DFT results

Ba₂TiSeS₃ [Immm] by r2SCAN+rVV10 => nearest-neighbour bond length d(Ti–S) 2.37 Å, nearest-neighbour bond length d(Ti–Se) 2.47 Å, nearest-neighbour bond length d(Ba–S) 3.09 Å
Cr₂Fe₃Ge₂ [R3m] by r²SCAN => logarithmic volume derivative of the magnetic moment 0.83, B 112 GPa
BiSn₅Se₆ [C2/m] by r2SCAN+rVV10 => Bi 6s PDOS at EF (states/eV/Bi atom) 0.005, Bi 6p PDOS at EF (states/eV/Bi atom) 0.76, Sn 5s PDOS at EF (states/eV/Sn atom) 0.017, Sn 5p PDOS at EF (states/eV/Sn atom) 0.30, Se 4p PDOS at EF (states/eV/Se atom) 0.063
NaCuInBr6 [C2] by HSE => calculated Eg 1.9 eV
MgNi4Sn [F-43m] by r²SCAN => unscreened free-carrier plasma energy ħω_p 4.15 eV, lowest plasmon energy 15.42 eV, plasmonic figure of merit −ε′/ε″ at 633 nm 0.61, αs (opaque sample) 35 %, visible transmittance T_vis at a film thickness of 10 nm 33 %, average interband ε₂ between 800 and 2500 nm 50
Pb₂TiO(SeO₃)₂ClF [P2₁] by r²SCAN => nearest-neighbour bond length d(Se–O) 1.69 Å, nearest-neighbour bond length d(Ti–O) 1.81 Å, nearest-neighbour bond length d(Ti–F) 1.89 Å, nearest-neighbour bond length d(Pb–O) 2.52 Å, nearest-neighbour bond length d(Pb–Cl) 2.90 Å
Y2W2O9 [Pbcn] by r²SCAN => electron effective mass m* 3.20 mₑ
HfZrPd4Zn2 [P4/mmm] by r²SCAN => Fermi-level density of states g(EF) in the presence of SOC 0.54 per eV per atom
K₃EuSi₃O₈(OH)₂ [Pnma] by r²SCAN => H-site Vzz 2.68 ×10²¹ V/m², asymmetry parameter of the electric field gradient at H 0.07, H NQCC (absolute value) 0.185 MHz, highest zero-field quadrupole resonance frequency of the H nuclei 0.142 MHz
Zr₂CO [R3̄m] by r²SCAN => average Zr Bader charge 1.88 e, average C Bader charge -2.24 e, average O Bader charge -1.52 e
Mg₄Cu₂Zn₃ [C2/m] by r²SCAN => average Mg Bader charge 1.47 e, average Cu Bader charge -1.54 e, average Zn Bader charge -0.94 e
YNiGe₃ [I4mm] by r²SCAN => CIE 1976 lightness 82, CIE 1976 a* coordinate 1, b* 1, colour coordinate C* (CIELAB) 1